First-principles data

At the HISS level, Mg on Hf's site near the interface of amorphous HfO2 on amorphous InGaZn4O7 (0.7 Å into the amorphous HfO2 from interface 1, at a site bonded to 5 O) (remark: one site in one model; a metastable level in HSE06; involves a charge at which the stack's own anions bond to each other; not converged with the cell's size; the same calculation in HSE06 missed its lab check) shows an Et − Ev (+2/+1), a-InGaZn₄O₇ of 2.36 eV.